First-principles data

Task: estimate the LAK result for Cd4SeS2Te (Cm) (remark: doubtful: it includes the strain energy of another functional's geometry).
Answer: mixing energy relative to Cd4Se3Te and Cd4S3Te in the Cm structure 2.025 meV atom⁻¹